Simulation summary

| Formula | Space group | Functional | Result |
|---|---|---|---|
| Sr11Ru10O33 | P-1 | r2SCAN | magnetization M 0.00 Bohr magnetons per atom |
| Ba2ZnCoO4 | P3121 | r2SCAN+U | mass density 5.71 g/cm³ |